Calculated properties

According to PBEsol, Ti3Cu4Ge2 (space group P-62m) has a formation energy of -0.41 eV/atom. According to HSE06, MgVO3 (space group Cmcm) has a lowest zone-center optical phonon frequency (negative if imaginary) of 101.0 1/cm.